DFT results

- Pt$_{3}$Pd$_{4}$Fe$_{2}$ (C2/m): r²SCAN number of electrons in occupied 3d states per Fe atom 6.4, barycentre of the filled part of the Fe 3d band referenced to the Fermi energy -3.83 eV, number of electrons in occupied 4d states per Pd atom 9.3, barycentre of the filled part of the Pd 4d band referenced to the Fermi energy -3.02 eV, number of electrons in occupied 5d states per Pt atom 9.0, barycentre of the filled part of the Pt 5d band referenced to the Fermi energy -3.26 eV
- CuTa$_{2}$ (I4/mcm): r²SCAN number of electrons in occupied 5d states per Ta atom 4.1, barycentre of the filled part of the Ta 5d band referenced to the Fermi energy -2.12 eV, number of electrons in occupied 3d states per Cu atom 9.5, barycentre of the filled part of the Cu 3d band referenced to the Fermi energy -4.09 eV
- GaRhFe$_{2}$ (F$\bar{4}$3m): r²SCAN number of electrons in occupied 3d states per Fe atom 6.7, barycentre of the filled part of the Fe 3d band referenced to the Fermi energy -2.62 eV, number of electrons in occupied 4d states per Rh atom 8.4, barycentre of the filled part of the Rh 4d band referenced to the Fermi energy -3.14 eV, number of electrons in occupied 4s states per Ga atom 1.2, barycentre of the filled part of the Ga 4s band referenced to the Fermi energy -7.67 eV
- PtCo$_{2}$Sb$_{6}$ (P$\bar{3}$1m): r²SCAN number of electrons in occupied 5p states per Sb atom 3.3, barycentre of the filled part of the Sb 5p band referenced to the Fermi energy -3.10 eV
- C14H18N4O12Zn (P-1): r²SCAN+rVV10 number of electrons in occupied 2p states per N atom 3.1, band center ε_2p − E$_{VBM}$ of occupied N states -4.15 eV, number of electrons in occupied 1s states per H atom 0.5, band center ε_1s − E$_{VBM}$ of occupied H states -5.85 eV, number of electrons in occupied 3d states per Zn atom 10, band center ε_3d − E$_{VBM}$ of occupied Zn states -3.94 eV
- Al$_{4}$Cu$_{9}$La (I4/mcm): r²SCAN number of electrons in occupied 5d states per La atom 2.3, barycentre of the filled part of the La 5d band referenced to the Fermi energy -2.25 eV, number of electrons in occupied 4f states per La atom 0.2, barycentre of the filled part of the La 4f band referenced to the Fermi energy -1.80 eV, number of electrons in occupied 3d states per Cu atom 9.7, barycentre of the filled part of the Cu 3d band referenced to the Fermi energy -3.27 eV
- Pd$_{5}$MgSe (P4/mmm): r²SCAN number of electrons in occupied 4d states per Pd atom 9.4, barycentre of the filled part of the Pd 4d band referenced to the Fermi energy -2.83 eV, number of electrons in occupied 4p states per Se atom 4.2, barycentre of the filled part of the Se 4p band referenced to the Fermi energy -5.66 eV
- Ga$_{4}$Ni$_{5}$V (P4/mmm): r²SCAN number of electrons in occupied 4p states per Ga atom 2.4, barycentre of the filled part of the Ga 4p band referenced to the Fermi energy -4.78 eV
- Al$_{3}$Au$_{4}$AgLa$_{2}$ (P$\bar{4}$m2): r²SCAN number of electrons in occupied 5d states per La atom 2.1, barycentre of the filled part of the La 5d band referenced to the Fermi energy -2.38 eV, number of electrons in occupied 4f states per La atom 0.2, barycentre of the filled part of the La 4f band referenced to the Fermi energy -1.88 eV, number of electrons in occupied 4d states per Ag atom 9.8, barycentre of the filled part of the Ag 4d band referenced to the Fermi energy -4.92 eV
- Ba4RhI4 (C2/m): r²SCAN+rVV10 number of electrons in occupied 5p states per Ba atom 6.0, barycentre of the filled part of the Ba 5p band referenced to the Fermi energy -14.61 eV, number of electrons in occupied 4d states per Rh atom 9.1, barycentre of the filled part of the Rh 4d band referenced to the Fermi energy -1.96 eV, number of electrons in occupied 5p states per I atom 5.7, barycentre of the filled part of the I 5p band referenced to the Fermi energy -4.62 eV
- Rh$_{6}$BaGe$_{3}$Si (P$\bar{6}$m2): r²SCAN number of electrons in occupied 4p states per Ge atom 2.7, barycentre of the filled part of the Ge 4p band referenced to the Fermi energy -3.72 eV, number of electrons in occupied 3p states per Si atom 2.6, barycentre of the filled part of the Si 3p band referenced to the Fermi energy -4.52 eV
- CoNiGa2 (Cmcm): r²SCAN number of electrons in occupied 4p states per Ga atom 2.4, barycentre of the filled part of the Ga 4p band referenced to the Fermi energy -4.80 eV
- Sc6AsP2S3 (C2/m): r²SCAN number of electrons in occupied 3p states per P atom 4.1, barycentre of the filled part of the P 3p band referenced to the Fermi energy -3.59 eV, number of electrons in occupied 3p states per S atom 4.8, barycentre of the filled part of the S 3p band referenced to the Fermi energy -5.26 eV
- BiSn$_{3}$In$_{12}$ (P4/mmm): r²SCAN number of electrons in occupied 5s states per In atom 1.4, barycentre of the filled part of the In 5s band referenced to the Fermi energy -4.54 eV, number of electrons in occupied 5p states per In atom 1.7, barycentre of the filled part of the In 5p band referenced to the Fermi energy -3.68 eV, number of electrons in occupied 5s states per Sn atom 1.6, barycentre of the filled part of the Sn 5s band referenced to the Fermi energy -6.56 eV
- ZrHf$_{5}$N$_{5}$ (C2/m): r²SCAN number of electrons in occupied 5d states per Hf atom 2.6, barycentre of the filled part of the Hf 5d band referenced to the Fermi energy -3.67 eV, number of electrons in occupied 4d states per Zr atom 2.5, barycentre of the filled part of the Zr 4d band referenced to the Fermi energy -4.41 eV, number of electrons in occupied 2p states per N atom 4.1, barycentre of the filled part of the N 2p band referenced to the Fermi energy -5.64 eV
- CoK$_{4}$P$_{2}$S$_{8}$ (P$\bar{1}$): r²SCAN+rVV10 number of electrons in occupied 3p states per K atom 6.0, band center ε_3p − E$_{VBM}$ of occupied K states -13.70 eV, number of electrons in occupied 3d states per Co atom 7.7, band center ε_3d − E$_{VBM}$ of occupied Co states -1.51 eV, number of electrons in occupied 3p states per P atom 2.8, number of electrons in occupied 3p states per S atom 4.8